{"formula": "ordered CdS0.25Se0.25Te0.5", "sg": "#160", "case": "+3% isotropic strain within the (0001) plane", "xc": "PET-OMat-S+D3(BJ) (machine-learned potential)", "energy relative to the unstrained cell [meV/atom]": 12.42, "mean in-plane stress, positive in tension [GPa]": 2.114}
{"formula": "ordered GaAs0.25Sb0.75", "sg": "#38", "xc": "SevenNet-l3i5 (machine-learned potential)", "lowest optical phonon at the zone centre (negative if imaginary) [cm⁻¹]": 43.81}
{"formula": "CrSi", "sg": "#198", "case": "+3% equibiaxial strain in (001), other strain components zero", "xc": "DFT (PBEsol)", "mean distance to the nearest neighbour [Å]": 2.330, "shortest distance from Cr to its first shell of neighbours [Å]": 2.330, "longest distance from Cr to its first shell of neighbours [Å]": 2.877}
{"formula": "ordered PdSe0.75S1.25", "sg": "#146", "case": "+2% isotropic strain within the (10-10) plane", "xc": "r2SCAN meta-GGA", "volume [Å³ per atom]": 18.7}
{"formula": "ordered Zr0.25Ti0.75O2", "sg": "#21", "case": "+2.4% isotropic strain within the (010) plane", "xc": "PW91", "mean electron effective mass [electron masses]": 0.63}
{"formula": "Mg2ZnO3", "sg": "#71", "case": "+4.5% isotropic strain within the (001) plane", "xc": "DFT (PBEsol)", "lattice constant a [Å]": 3.131, "lattice constant b [Å]": 4.419, "lattice constant c [Å]": 8.773, "density [g/cm³]": 4.432, "mean distance to the nearest neighbour [Å]": 2.137, "shortest distance from Zn to its first shell of neighbours [Å]": 2.159}
{"formula": "InScO3", "sg": "#156", "case": "at the lattice parameters of LuScO3", "xc": "DFT (PBEsol)", "calculated smallest direct gap [eV]": 2.104}
{"formula": "MgAg2Au", "sg": "#225", "xc": "DFT (PBEsol)", "density of states within about 0.2 eV of the Fermi level [states/eV per atom]": 0.290, "mean Fermi velocity [10⁵ m/s]": 12.54}